transition-state theory on rev-vdW-DF2//r²SCAN+rVV10 (no better than guessing on published processes) gives the initial uptake of Mo(C6H6)2 after the inhibitor acetic acid (100 Pa; a layer with a one-molecule gap in each cell wherever it stays) on Mo(110) (clean) vs. a-SiO2 (4.1 OH nm⁻²) (precursor pressure at the surface 10 Pa) (remark: this method missed its lab check on sticking probabilities; first steps on ideal surfaces, not a film's selectivity; one patch of a glass that a learned potential made; the slab has a lower form; this approach missed its lab check on selectivity; uptake on SiO2 is rough) a log10 of the Mo(110)/SiO2 uptake rate ratio at 150 °C of 19.3.